First-principles data

Q: What does r2SCAN give for trigonal HoO8RbSe2 [P-3, No. 147]?
A: The Rb 4p electron count per atom (filled states) is 6.0, the VBM-referenced center of mass of the occupied Rb 4p partial DOS is -7.77 eV, the Ho 5d electron count per atom (filled states) is 1.2, the VBM-referenced center of mass of the occupied Ho 5d partial DOS is -3.13 eV, the Se 4p electron count per atom (filled states) is 1.4 and the VBM-referenced center of mass of the occupied Se 4p partial DOS is -5.04 eV.

Task: estimate the r2SCAN result for orthorhombic AlCr3 [Immm, No. 71].
Answer: Cr 3d electron count per atom (filled states) 5.1, VBM-referenced center of mass of the occupied Cr 3d partial DOS -2.41 eV, Al 3p electron count per atom (filled states) 2.5 and VBM-referenced center of mass of the occupied Al 3p partial DOS -3.44 eV

Q: What does r2SCAN+U give for denningite-type CuMnO10Te4?
A: The Te 5p electron count per atom (filled states) is 1.9, the VBM-referenced center of mass of the occupied Te 5p partial DOS is -4.72 eV, the O 2p electron count per atom (filled states) is 5.0 and the VBM-referenced center of mass of the occupied O 2p partial DOS is -3.39 eV.

Task: estimate the r2SCAN result for trigonal C2CrIn2Ti3 [P3m1, No. 156].
Answer: Ti 3d electron count per atom (filled states) 2.8, mean energy of the filled titanium 3d states measured from the Fermi level -2.31 eV, Cr 3d electron count per atom (filled states) 5.0, mean energy of the filled chromium 3d states measured from the Fermi level -2.25 eV, In 5s electron count per atom (filled states) 1.2 and mean energy of the filled indium 5s states measured from the Fermi level -5.54 eV

Q: What does r2SCAN give for orthorhombic GaMn5Rh6 [Immm, No. 71]?
A: The Ga 4p electron count per atom (filled states) is 2.4 and the mean energy of the filled gallium 4p states measured from the Fermi level is -3.77 eV.

Task: estimate the r2SCAN+rVV10 result for tetragonal Bi4Ni [P4/nbm, No. 125].
Answer: Ni 3d electron count per atom (filled states) 8.9, mean energy of the filled nickel 3d states measured from the Fermi level -1.87 eV, Bi 6s electron count per atom (filled states) 1.9, mean energy of the filled bismuth 6s states measured from the Fermi level -10.98 eV, Bi 6p electron count per atom (filled states) 3.1 and mean energy of the filled bismuth 6p states measured from the Fermi level -3.14 eV

Q: What does r2SCAN give for tetragonal Ca2Ir3Si4Zn [P-4m2, No. 115]?
A: The Ir 5d electron count per atom (filled states) is 8.3, the mean energy of the filled iridium 5d states measured from the Fermi level is -3.36 eV, the Zn 3d electron count per atom (filled states) is 9.9, the mean energy of the filled zinc 3d states measured from the Fermi level is -7.90 eV, the Si 3p electron count per atom (filled states) is 3.1 and the mean energy of the filled silicon 3p states measured from the Fermi level is -3.96 eV.

Task: estimate the r2SCAN result for Au4InGe [C2/m].
Answer: Ge 4s electron count per atom (filled states) 1.6, mean energy of the filled germanium 4s states measured from the Fermi level -8.61 eV, Ge 4p electron count per atom (filled states) 2.8 and mean energy of the filled germanium 4p states measured from the Fermi level -4.08 eV

Task: estimate the r2SCAN+rVV10 result for triclinic C30H40Br2O2S2 [P-1, No. 2].
Answer: S 3p electron count per atom (filled states) 3.8, VBM-referenced center of mass of the occupied S 3p partial DOS -4.05 eV, Br 4p electron count per atom (filled states) 5.0 and VBM-referenced center of mass of the occupied Br 4p partial DOS -3.39 eV

Task: estimate the r2SCAN result for tetragonal AlCoFe6 [P4/mmm, No. 123].
Answer: Fe 3d electron count per atom (filled states) 6.8, mean energy of the filled iron 3d states measured from the Fermi level -2.67 eV, Co 3d electron count per atom (filled states) 7.7, mean energy of the filled cobalt 3d states measured from the Fermi level -2.81 eV, Al 3p electron count per atom (filled states) 2.8 and mean energy of the filled aluminum 3p states measured from the Fermi level -3.76 eV

Q: What does r2SCAN give for hexagonal CGaMoTi [P-6m2, No. 187]?
A: The Ti 3d electron count per atom (filled states) is 2.8, the mean energy of the filled titanium 3d states measured from the Fermi level is -2.79 eV, the Mo 4d electron count per atom (filled states) is 5.1, the mean energy of the filled molybdenum 4d states measured from the Fermi level is -3.40 eV, the Ga 4s electron count per atom (filled states) is 1.2 and the mean energy of the filled gallium 4s states measured from the Fermi level is -6.54 eV.

Task: estimate the r2SCAN result for CaNi3AlB [P6/mmm].
Answer: Ni 3d electron count per atom (filled states) 8.9, mean energy of the filled nickel 3d states measured from the Fermi level -2.39 eV, Al 3p electron count per atom (filled states) 2.6, mean energy of the filled aluminum 3p states measured from the Fermi level -3.26 eV, B 2p electron count per atom (filled states) 2.8 and mean energy of the filled boron 2p states measured from the Fermi level -4.37 eV